Simulation summary

| crystal | theory | remark | result |
|---|---|---|---|
| single Zn atom adsorbed on clean RuAl(110) | rev-vdW-DF2 | the same calculation in r2SCAN+rVV10 missed its lab check on barriers | hopping diffusion barrier in the easiest direction 0.298 eV; hopping diffusion barrier in the second easiest direction 0.602 eV |
| single chromium atom on the (0001) face of ruthenium | GGA-PBEsol | the same calculation in r2SCAN+rVV10 missed its lab check on barriers; the saddle is unconfirmed; functionals disagree on its spin | hopping diffusion barrier in the easiest direction 0.440 eV |